Calculations on a (100) slab of tetragonal La4SnSe3 (lanthanum tin selenide) [I4/mmm, tetragonal] (12.3 Å film) with HISS yield a density of states within about 0.2 eV of the Fermi energy of 0.279 states/eV per atom.
With rVV10, we obtain for IrNiSe4 [C2/m] a density of states within about 0.2 eV of the Fermi energy of 0.473 states/eV per atom, a G_VRH of 27.25 GPa, a VRH-averaged elastic modulus E of 71.23 GPa and an isotropic Poisson ratio (VRH) of 0.307.
With r²SCAN+SOC, we obtain for the (010) surface of LaYIrGa [Amm2] (8.3 Å film) a density of states within about 0.2 eV of the Fermi energy of 0.870 states/eV per atom.
With PBEsol, we obtain for orthorhombic Ba-Cu-Ga compound BaCuGa2 [Cmcm, orthorhombic] a density of states within about 0.2 eV of the Fermi energy of 0.487 states/eV per atom, a G_VRH of 27.97 GPa, a VRH-averaged elastic modulus E of 71.36 GPa, an isotropic Poisson ratio (VRH) of 0.276, a longitudinal wave velocity of the polycrystalline aggregate of 3.753 km/s and a transverse sound velocity vt of the polycrystalline aggregate of 2.088 km/s.
Calculations on a (11-20) slab of trigonal Ti4CP2N [P-3m1, trigonal] (4.7 Å film) with HSEsol yield a density of states within about 0.2 eV of the Fermi energy of 0.270 states/eV per atom.
With PBEsol, we obtain for a film, in (100) orientation, of Y-Pd-In compound Y2Pd2In (about 8 Å thick) a density of states within about 0.2 eV of the Fermi energy of 0.649 states/eV per atom.
Calculations on a (11-20) slab of rhombohedral Ba-Sr-Pt-Zn compound BaSrPtZn [R3m, rhombohedral] (6.7 Å film) with PBEsol yield a density of states within about 0.2 eV of the Fermi energy of 0.712 states/eV per atom.
Calculations on hexagonal Rh2Zn4GeSi [P-6m2, hexagonal] with optB88-vdW yield a density of states within about 0.2 eV of the Fermi energy of 0.195 states/eV per atom.
With HSE06, we obtain for orthorhombic UPtGe (uranium platinum germanide) [Imm2, orthorhombic] a density of states within about 0.2 eV of the Fermi energy of 0.400 states/eV per atom, a spin polarization near the Fermi level of 3.27 % and a highest spin magnetic moment among all atomic sites of 2.012 μB.
Calculations on a (311) slab of L12 TiIr3 [Pm-3m, cubic] (6.9 Å film) with HISS yield a density of states within about 0.2 eV of the Fermi energy of 0.503 states/eV per atom.
Calculations on a (10-10) slab of hexagonal Ag5Se (silver selenide) [P-62m, hexagonal] (13.1 Å film) with rMS-RPBEl (remark: doubtful) yield a density of states within about 0.2 eV of the Fermi energy of 0.308 states/eV per atom.
With LDA, we obtain for the (10-10) surface of Sn3BiTe4 [R-3m] (4.0 Å film) (remark: doubtful: the cells may differ in a second way, such as a distortion that only some of them made, so their differences needn't come from the stated change) a density of states within about 0.2 eV of the Fermi energy of 0.411 states/eV per atom.
With PBEsol, we obtain for the (100) surface of HfRhPtIn [I-4m2] (8.4 Å film) a density of states within about 0.2 eV of the Fermi energy of 0.618 states/eV per atom.
Calculations on tetragonal Ru-Co-Al compound Ru3CoAl4 [I4/mmm, tetragonal] with LDA yield a density of states within about 0.2 eV of the Fermi energy of 0.667 states/eV per atom.
With PBEsol+D3(BJ), we obtain for a (100) slab of orthorhombic Au-In-Bi compound Au2In2Bi [Cmc2_1, orthorhombic] (6.4 Å film) (remark: doubtful) a density of states within about 0.2 eV of the Fermi energy of 0.300 states/eV per atom.
Calculations on a sheet of NbMo2SSe5 [Cm] (2 layers) with r²SCAN+rVV10 yield a density of states within about 0.2 eV of the Fermi energy of 0.368 states/eV per atom.